formula	space group	functional	remark	result
Rh4Zn3Ga	P4/mmm	r²SCAN	-	mean Bader atomic volume of rhodium 16.1 Å^3; mean Bader atomic volume of zinc 10.4 Å^3; mean Bader atomic volume of gallium 10.8 Å^3
BaInCl3	P21/m	r2SCAN+rVV10	-	In quadrupolar coupling constant CQ (absolute value) 47.9 MHz; max. NQR freq. (In) 7.75 MHz
LiH6I	Immm, No. 71	r2SCAN+rVV10	-	mh* (DOS) 6.3 m_0; hole effective density of states (Nv) at 300 K 4e+20 cm^-3; energy separation between the two highest valence bands 0.06 eV
Ni2NbP2	P-3m1, No. 164	r²SCAN	-	electric field gradient Vzz at Nb -3.58 ×10²¹ V/m²; Nb-site field-gradient asymmetry parameter 0.00; Nb quadrupolar coupling constant CQ (absolute value) 27.7 MHz; max. NQR freq. (Nb) 4.61 MHz; electric field gradient Vzz at Ni 1.62 ×10²¹ V/m²; Ni-site field-gradient asymmetry parameter 0.00
Au12Ag3Cr	P4/mmm, No. 123	r²SCAN	-	magnetic polarization J 0.19 T; spin polarization of the density of states at the Fermi level 0.0 %
MgTl3Li3Cl8	R-3m, No. 166	r2SCAN+rVV10	-	mean atoms-in-molecules (AIM) charge on Li 0.92 e; mean atoms-in-molecules (AIM) charge on Tl 0.72 e; mean atoms-in-molecules (AIM) charge on Mg 1.74 e; mean atoms-in-molecules (AIM) charge on Cl -0.83 e
Cu2SbF8	C2/m, No. 12	r2SCAN+U	-	Cu 3d orbital occupancy per atom 9.5; centre of gravity of the occupied Cu 3d states with respect to the Fermi energy -2.92 eV; Sb 5s orbital occupancy per atom 0.6; centre of gravity of the occupied Sb 5s states with respect to the Fermi energy -11.74 eV; Sb 5p orbital occupancy per atom 0.8; centre of gravity of the occupied Sb 5p states with respect to the Fermi energy -8.52 eV
GaTa2B	P6_3/mmc, No. 194	r²SCAN	metallic, and in good metals electrons carry most of the heat	electronic heat conductivity λe at 300 K by the Wiedemann–Franz–Lorenz law 50 W m-1 K-1; Pugh's ratio B/G 1.57; longitudinal sound velocity vL 5.29 km s⁻¹; shear-wave speed cs 3.10 km s⁻¹; vm 3.44 km s⁻¹; Debye temperature 417 K; lower limit of lattice thermal conductivity 1.1 W m-1 K-1